{"formula": "PrPd2Si2", "sg": "#139", "xc": "r2SCAN meta-GGA", "remark": "4f moments left out", "net moment [μB per atom]": 0.00}
{"formula": "TlIn5S6", "sg": "P21/m", "xc": "r2SCAN meta-GGA", "net moment [μB per atom]": 0.00}
{"formula": "MgZn4Se5", "sg": "#82", "xc": "r2SCAN meta-GGA", "net moment [μB per atom]": 0.00}
{"formula": "Ag3Al", "sg": "#221", "xc": "r2SCAN meta-GGA", "net moment [μB per atom]": 0.00}
{"formula": "Sc3PbN", "sg": "#221", "xc": "r2SCAN meta-GGA", "net moment [μB per atom]": 0.00}
{"formula": "ZnAlSbTe", "sg": "R3m", "xc": "r2SCAN meta-GGA", "net moment [μB per atom]": 0.00}
{"formula": "Sc2HfN3", "sg": "#164", "xc": "r2SCAN meta-GGA", "net moment [μB per atom]": 0.00}
{"formula": "Ba8Zr3Sb4O24", "sg": "#221", "xc": "r2SCAN meta-GGA", "net moment [μB per atom]": 0.00}
{"formula": "CoGe2", "sg": "#64", "xc": "r2SCAN meta-GGA", "net moment [μB per atom]": 0.00}
{"formula": "Mg3ZnTe4", "sg": "#215", "xc": "r2SCAN meta-GGA", "net moment [μB per atom]": 0.00}
{"formula": "LuCoSn", "sg": "#62", "xc": "r2SCAN meta-GGA", "net moment [μB per atom]": 0.00}
{"formula": "HfPd2Al5", "sg": "I4/mmm", "xc": "r2SCAN meta-GGA", "net moment [μB per atom]": 0.00}
{"formula": "YGa3", "sg": "P63/mmc", "xc": "r2SCAN meta-GGA", "net moment [μB per atom]": 0.00}
{"formula": "Nb2CP", "sg": "P63/mmc", "xc": "r2SCAN meta-GGA", "net moment [μB per atom]": 0.00}
{"formula": "Ti2CuGa", "sg": "P4/mmm", "xc": "r2SCAN meta-GGA", "remark": "the magnetic order is undecided", "net moment [μB per atom]": 0.45}
{"formula": "cementite-type Co3C", "xc": "r2SCAN meta-GGA", "net moment [μB per atom]": 0.98}